We ran r2SCAN on HSE06 geometries on Hf on Al's site next to S on N's site in wurtzite AlN in P63mc (charge 0, spin 1, about C3v symmetry, nucleus: Al with 4 N at 1.89 to 1.93 Å, 4.39 Å from the atom with the most spin) and found that its aluminum-27 nuclear quadrupole coupling eQV_zz/h is 4.22 MHz and its site spin magnetisation (Voronoi-cell integration) is 0.009 electrons.